Computed values

The neutral N interstitial in MnSe (space group No. 12) (+2% biaxial strain in the (11-20) plane, 36-atom supercell) was studied in r²SCAN+rVV10 (remark: doubtful: the moment doesn't fit the electron count, so bands are partly filled on this k-mesh), where its net magnetic moment of the simulation cell (spin only) equals 0.542 Bohr magnetons and its largest on-site spin moment equals 4.308 Bohr magnetons.

Substitutional Al on the Mg site in zinc-blende MgSe (doped with 12.5% aluminum) was studied in r²SCAN+D3(BJ) (remark: doubtful), where its net magnetic moment of the simulation cell (spin only) equals 0.000 Bohr magnetons and its largest on-site spin moment equals 0.000 Bohr magnetons.

Within PBE, a neutral Ga vacancy in calcite-type GaBO3 (space group R-3c) (40-atom cell) is found to have a net magnetic moment of the simulation cell (spin only) of 3 Bohr magnetons and a largest on-site spin moment of 0.193 Bohr magnetons.

A neutral Sr-site vacancy in TiHfSr2O6 (space group No. 87) (40-atom simulation cell) was studied in r2SCAN (remark: doubtful), where its net magnetic moment of the simulation cell (spin only) equals 2 Bohr magnetons.

A neutral native Mg interstitial in ordered Mg0.5Zn0.5Se (space group No. 156) (36-atom simulation cell) was studied in LDA (remark: doubtful), where its net magnetic moment of the simulation cell (spin only) equals 0.000 Bohr magnetons.

Within PBEsol+D3, a neutral Si vacancy in SnSi2O6 (space group C2/c) (36-atom cell) is found to have a net magnetic moment of the simulation cell (spin only) of 4 Bohr magnetons and a largest on-site spin moment of 1.210 Bohr magnetons.

Substitutional P on the C site in PdRb2C2 (space group No. 164) (biaxial ε_∥ = -0.75% on (0001), doping level 1/12) was studied in PBE (remark: doubtful), where its net magnetic moment of the simulation cell (spin only) equals 1 Bohr magnetons.

Within LDA, substitutional Pb on the Ti site in a sheet of TiCl3 (doped with 25% lead) is found to have a net magnetic moment of the simulation cell (spin only) of 1.987 Bohr magnetons and a largest on-site spin moment of 0.655 Bohr magnetons.

As substituting for S (site 2 of 2) in 4H-SnS2 (space group P63mc) (1 in 16) was studied in rev-vdW-DF2 (remark: doubtful: the moment doesn't fit the electron count, so bands are partly filled on this k-mesh), where its net magnetic moment of the simulation cell (spin only) equals 0.872 Bohr magnetons and its largest on-site spin moment equals 0.206 Bohr magnetons.

A neutral In-site vacancy (site 1 of 2) in AlGa3In2Sb6 (space group No. 156) (36-atom simulation cell) was studied in HSE06 (remark: doubtful), where its net magnetic moment of the simulation cell (spin only) equals 0.013 Bohr magnetons and its largest on-site spin moment equals 0.006 Bohr magnetons.

Substitutional P on the Te site (10-fold site) in K5Te3 (space group No. 2) (1 out of 12) was studied in revPBE (remark: doubtful: the moment doesn't fit the electron count, so bands are partly filled on this k-mesh), where its net magnetic moment of the simulation cell (spin only) equals 2 Bohr magnetons and its largest on-site spin moment equals 1.433 Bohr magnetons.

A neutral Li-site vacancy (site 3 of 5) in CuLi5Cl6 (space group No. 156) (36-atom simulation cell) was studied in vdW-DF, where its net magnetic moment of the simulation cell (spin only) equals 1 Bohr magnetons and its largest on-site spin moment equals 0.230 Bohr magnetons.